## first transition state in the aqueous oxidation of the Si-Si bond of Si(SiH3)2(OH)-SiH3 (a cluster model of silicon) by HO2⁻, 3 further explicit waters, etchant at 1 mol/L, multistep oxidation; at this point: Si-O forms
B3LYP-D4/C-PCM results
Si-Si distance (bond to the leaving group): 2.388 Å
magnitude of the imaginary frequency: 92 cm-1
Si-O distance (forming bond): 2.303 Å
angle between the forming bond and the bond to the leaving group: 177 degrees

## 180° polarization domain wall on the (010) plane of orthorhombic HfO2 (space group No. 29, Pca2_1), locally Pbca wall with reversed tetragonal pattern and polar layers in register, biaxial strain -3% across the polar axis
DFT-r2SCAN results
remark: not checked against measurements
wall energy: -91.5 mJ/m²
barrier for the whole wall to move one step (with oxygen staying in its cation tetrahedron): 470.5 mJ/m²
change in polarization across the wall (with oxygen staying in its cation tetrahedron): 124.2 μC/cm²

## gaseous SiFBr3⁺, doublet, cation of: tribromofluorosilane
ωB97X-D3(BJ) results
Si-F distance: 1.556 Å
shortest Si-Br distance (center to ligand): 2.111 Å
longest Si-Br distance (center to ligand): 2.226 Å
smallest Br-Si-Br angle: 81 degrees
largest Br-Si-Br angle: 117 degrees
smallest Br-Si-F angle: 110 degrees

## surface reaction CH3NC(CH3)(O)NCH3(ads) → Me-amd(ads) + O(ads) on Ru(0001), Me-amd: N,N'-dimethylacetamidinate
rev-vdW-DF2 results
C-O distance in the transition state (breaking bond): 1.61 Å
magnitude of the transition state's imaginary frequency (rigid slab): 201 cm-1
net Bader charge on the adsorbate in the transition state: -1.08 e
zero-point correction to the forward barrier: -0.03 eV

## amorphous In-Ga-Zn oxide (In:Ga:Zn = 2:1:1), O atom (bonded to 2 In and 1 Ga; to 3 In and 1 Ga without the defect; 3.88 Å from the defect) at an O vacancy (charge +2; the missing O was bonded to 2 In and 1 Ga; nearest metals In at 2.3 Å, Ga at 2.4 Å, In at 2.4 Å, In at 2.7 Å and Ga at 3.5 Å)
LAK on r²SCAN geometries results
remark: such values missed their lab check; a learned potential made the glass; includes a lasting rearrangement of the glass; the sign means little, as η is near 1
quadrupole coupling C_Q of ¹⁷O: -4.57 MHz

## bare Mo(110) surface, bis(ethylcyclopentadienyl)ruthenium adsorbed on a full inhibitor layer of butylphosphonic acid (bound by BuPO3H2 → PC4H10O3* + ½ H2; 5.9 per nm²), less one molecule per cell,, in-plane cell area 1.54 nm²
r²SCAN+rVV10 results
remark: the reference layer relaxed to a lower form
shortest distance from the molecule's C to an inhibitor's H: 2.49 Å
height of the precursor's Ru above the undisturbed layer's top heavy atom: 2.7 Å
net Bader charge of the adsorbed molecule: 0.01 e

## formation of Rh* and CO* from Rh(CO)* on Rh(111) precovered with 7.9 × 10¹⁴ O atoms/cm², slab cell with a surface area of 1.01 nm²
optB88-vdW//rev-vdW-DF2 results
remark: this method puts whole depositions too far uphill; the layer rearranges into a higher form than its reference, and a lower one may exist; the search may have missed a lower arrangement of the layer
reaction energy (each species adsorbed separately): -0.04 eV

## amorphous SiO2 with a methylated surface, used as a model of SiOCH, having 2.8 Si-CH3 and 1.4 OH per square nanometer, reaction [CH3O3S]* + Ru(tmm)(CO)3 → [CH3O3S]Ru(tmm)(CO)2* + CO (Ru(tmm)(CO)3 = tricarbonyl(trimethylenemethane)ruthenium) at a full inhibitor layer of methanesulfonic acid (bound by MeSO3H + OH* → CH3SO3* + H2O; 0.7 per nm²), in-plane cell area 1.45 nm²
rev-vdW-DF2//r²SCAN+rVV10 results
remark: not checked against measurements; an unconfirmed saddle; one patch of a glass that a learned potential made; the slab may have a lower form
transition-state energy (relative to the separated reactants): 1.50 eV
activation barrier (from the adsorbed state): 1.91 eV

## Σ39 (752)[-111] symmetric tilt grain boundary in CsCl-type RuAl
DFT-PBEsol results
remark: not checked against measurements
work of separation: 3.92 J/m²

## gaseous HfCl3(OSiH3), name: trichloro(siloxo)hafnium
binary-encounter-Bethe (BEB) theory on Hartree-Fock orbitals with an ωB97M-V threshold results
remark: not checked against measurements; Hartree-Fock's electronic state may differ from DFT's
total electron-impact ionization cross section at 12 eV: 0.0407 Å²
total electron-impact ionization cross section at 15 eV: 1.44 Å²
total electron-impact ionization cross section at 20 eV: 5.72 Å²
total electron-impact ionization cross section at 30 eV: 11.5 Å²
total electron-impact ionization cross section at 50 eV: 16.2 Å²
total electron-impact ionization cross section at 70 eV: 17.2 Å²

## an isolated pair of neutral La and Ir atoms, lowest electronic state found, relative to the separate atoms
scalar-relativistic ωB97M-V results
remark: not checked against measurements
interaction energy (0.4 Å apart): 9053.5 eV
interaction energy (0.45 Å apart): 6310.4 eV
interaction energy (0.5 Å apart): 4549.0 eV
interaction energy (0.6 Å apart): 2507.1 eV
interaction energy (0.7 Å apart): 1433.3 eV
interaction energy (0.8 Å apart): 855.2 eV

## amorphous InGaZnO_x (In/Ga/Zn molar ratio 2/1/2), Ga atom (bonded to 4 O; 3.66 Å from the defect) at an O vacancy (charge +2; the missing O was bonded to 3 In; nearest metals In at 2.2 Å, In at 2.9 Å, In at 3.0 Å, Zn at 3.1 Å and Ga at 3.6 Å)
HSE06 on r²SCAN geometries results
remark: such values missed their lab check; a learned potential made the glass
quadrupole coupling C_Q of ⁷¹Ga: 21.7 MHz

## gas-phase reaction GaHI2 → GaHI + I
a collision-limit estimate on ωB97M-V//PBE0-D3(BJ) results
remark: not checked against measurements
log10 of an upper bound on the high-pressure rate constant in s⁻¹ (200 °C): -14.2
log10 of an upper bound on the high-pressure rate constant in s⁻¹ (300 °C): -8.8
log10 of an upper bound on the high-pressure rate constant in s⁻¹ (400 °C): -5.0

## amorphous InGaZnO_x (In/Ga/Zn molar ratio 3/1/2), O atom (bonded to 3 In; 3.55 Å from the defect) at interstitial H (charge -1; as H on metal; nearest metals In at 1.7 Å, Zn at 2.4 Å, Zn at 2.4 Å, Zn at 2.5 Å and In at 2.8 Å)
LAK on r²SCAN geometries results
remark: such values missed their lab check; a learned potential made the glass; usually not the lowest form at this charge
quadrupole coupling C_Q of ¹⁷O: 5.87 MHz

## oxidative addition reaction RuCl2(CO)2 + NH3 → RuH(NH2)Cl2(CO)2 in the gas phase
ωB97X-D3(BJ) results
reaction entropy at 298 K and 1 bar: -151.1 J/(mol K)
zero-point contribution to the reaction enthalpy: 3.9 kJ/mol

## wurtzite GaN (space group P63mc), Si on Ga's site next to interstitial F, charge 0, atom: N with 1 Si at 1.83 Å, 3 Ga at 1.95 to 2.09 Å and 1 F at 2.30 Å, 1.8 Å from the defect
HSE06 ΔSCF on r²SCAN geometries results
remark: such values missed their lab check
core-level N 1s binding-energy shift (relative to the perfect crystal): 0.07 eV

## Ge-doped, O-deficient polar orthorhombic Pca2_1 Hf0.5Zr0.5O2 with Ge on 6.25% of cation sites and uncompensated vacancies on 1.56% of O sites, zero stress, single Hf15Zr15Ge2O63 SQS, homogeneous polarization switching via the tetragonal phase
r²SCAN+rVV10 results
remark: this method missed its lab check; the tetragonal structure is distorted; real films switch at far lower fields
intrinsic coercive field from the path's steepest slope (forward): 10.6 MV/cm
intrinsic coercive field from the path's steepest slope (backward): 10.9 MV/cm

## tetragonal ZrO2:Sc,Ta (P42/nmc, 6.25% Sc and 6.25% Ta relative to all cations), relaxed lattice parameters and positions (zero stress), one Zr28Sc2Ta2O64 SQS, no configurational averaging
DFT-HSE06 results
remark: not checked against measurements
shortest edge of the pseudocubic cell: 5.066 Å
middle edge of the pseudocubic cell: 5.067 Å
longest edge of the pseudocubic cell: 5.203 Å

## gas-phase cleavage of the parent ion MoCl4Br⁺ into the fragment ion MoCl3Br⁺ and atomic Cl
ωB97M-V//ωB97X-D3(BJ) results
remark: not checked against measurements
dissociation energy at 0 K: 1.19 eV

## amorphous InGaZnO_x (In/Ga/Zn molar ratio 1/3/2), Zn atom (bonded to 4 O at 1.84 to 2.12 Å), pristine structure from quench run 7
HSE06 on r²SCAN geometries results
remark: such values missed their lab check; a learned potential made the glass
quadrupole coupling C_Q of ⁶⁷Zn: -35.4 MHz

## bare Ge(001)-(2×1) surface, biaxial strain −1.5%, reaction Si2H6(g) → Si2H5* + H* (dissociative adsorption) at the two atoms of one dimer (bare Ge and bare Ge), in-plane supercell area 2.48 nm²
transition-state theory on r²SCAN+rVV10 results
remark: this method missed its lab check on barriers
log10 of the rate of crossing the barrier in s⁻¹ (from the gas at 1 Torr, per free site, 300 °C): 1.5
log10 of the rate of crossing the barrier in s⁻¹ (from the gas at 1 Torr, per free site, 400 °C): 1.5
log10 of the rate of crossing the barrier in s⁻¹ (from the gas at 1 Torr, per free site, 500 °C): 1.6
log10 of the rate constant of crossing the barrier in s⁻¹ (from the adsorbed state, 300 °C): 8.3
log10 of the rate constant of crossing the barrier in s⁻¹ (from the adsorbed state, 400 °C): 8.9
log10 of the rate constant of crossing the barrier in s⁻¹ (from the adsorbed state, 500 °C): 9.3

## ZnO, zinc vacancy, charge +1, spin 3/2, about C3v symmetry, nucleus: Zn with 4 O at 1.96 to 1.98 Å, 3.58 Å from the atom with the most spin, mean of 3 alike
DFT-HSE06 results
remark: the isotropic part lacks core polarization
isotropic ⁶⁷Zn hyperfine coupling a: -0.63 MHz
axial ⁶⁷Zn hyperfine coupling b (A∥ = a + 2b): 0.05 MHz

## theta-Al2O3 (space group C2/m), Na migration by the interstitial mechanism, path: the lowest for long-range travel along one line, charge +1
DFT-r2SCAN results
remark: a rival form or path lies close; not checked against measurements
lowest principal value of the saddle's elastic dipole less the ground state's orientation average (positive if it expands the crystal): -1.2 eV
middle principal value of the saddle's elastic dipole less the ground state's orientation average (positive if it expands the crystal): 2.8 eV
highest principal value of the saddle's elastic dipole less the ground state's orientation average (positive if it expands the crystal): 3.7 eV

## one Cs atom on unsupported monolayer h-BN with a four-atom pore (one B and its three neighbours missing)
r²SCAN+rVV10 results
remark: this method missed its lab check
binding energy (at its deepest site, against the free atom, positive if bound): 1.05 eV
energy relative to the free atom (at the transition state for passing through): 5.84 eV
energy relative to bulk Cs (at its deepest site): -0.27 eV
energy relative to bulk Cs (at the transition state for passing through): 6.61 eV
energy relative to an adatom on the pristine sheet (at its deepest site): -0.77 eV
energy relative to an adatom on the pristine sheet (at the transition state for passing through): 6.11 eV